First-principles data

- CoRu in #51: LDA (remark: doubtful: it includes the strain energy of another functional's geometry) formation energy from the elements 0.05 eV per atom